First-principles data

O7RuY3 in Amm2, #38 by r2SCAN meta-GGA → bulk modulus K 134 GPa
Sn2O(C4O4)·H2O in C2/m, #12 by r2SCAN+rVV10 → bulk modulus K 36 GPa
Al7Ga6Y4 in Im-3m, #229 by r2SCAN meta-GGA → bulk modulus K 79 GPa
C11H13N2O5PZn in P21, #4 by r2SCAN+rVV10 → bulk modulus K 19 GPa
FeNiIr6 in P4/mmm by r2SCAN meta-GGA → bulk modulus K 310 GPa
Cu2MoTe4 in I-42m, #121 by r2SCAN+rVV10 → bulk modulus K 27 GPa
Ca2GeNi2 in Fdd2, #43 by r2SCAN meta-GGA → bulk modulus K 68 GPa
HoMg2 in P63/mmc, #194 by r2SCAN meta-GGA → bulk modulus K 46 GPa
Cu2GaInSe2Te2 in C2, #5 by r2SCAN+rVV10 → bulk modulus K 60 GPa
CaNi8Y3 in R3m, #160 by r2SCAN meta-GGA → bulk modulus K 122 GPa
Ba2CoTiO6 in C2/m by r2SCAN+U → bulk modulus K 122 GPa
YN (yttrium(III) nitride) in P63/mmc, #194 by r2SCAN meta-GGA → bulk modulus K 137 GPa